DFT results

orthorhombic In3Sc4N7 (space group Immm)
functional: HISS
calculated smallest direct gap: 3.223 eV

tetragonal InAgMg2Se4 (space group I-42m), (100) in-plane biaxial strain of +1.5%, no out-of-plane cell relaxation
functional: DD-r2SCANH
calculated smallest direct gap: 2.583 eV

t-ZrO2
functional: DFT-LDA
calculated smallest direct gap: 4.069 eV
measured: ZrO2 (tetragonal, P42/nmc): smallest direct gap 5.87 eV (film, nanostructure, 5 nm layers in Al2O3 nanolaminate, Al2O3 absorption subtracted, optical transmission and reflection)

Mg4SeTe3 (space group I-42m)
functional: GW (G0W0 from PBE)
calculated smallest direct gap: 3.524 eV